- orthorhombic AlNi2Ca (Pmma, orthorhombic): r²SCAN bulk modulus 70 GPa
- FeSi-type AlPd: r²SCAN minimum over directions of the phonon-limited resistivity ρ at 300 K (r2SCAN, with SOC correction if any) 13.36 μΩ-cm
- Cd4ZnTe5 (R3m): r²SCAN+rVV10 magnetization M 0.00 μB/atom
- Ba2PdSn6 (P-3m1), (21-30) surface: r²SCAN γ_surf 0.42 J m⁻²